Calculated properties

an O vacancy near the interface of Al2O3 on cation-terminated In0.5Ga0.5As(001) (0.8 Å into the amorphous Al2O3 from interface 2, the lower cation-terminated (001) face of In0.5Ga0.5As against Al2O3, at a site bonded to 1 Al + 1 Ga + 1 In) was studied in TASK (remark: one site in one model; a metastable level in HSE06; includes a wider rearrangement of the stack; the same calculation in HSE06 missed its lab check), where its (0/-1) charge transition level above the VBM of In0.5Ga0.5As equals 0.81 eV.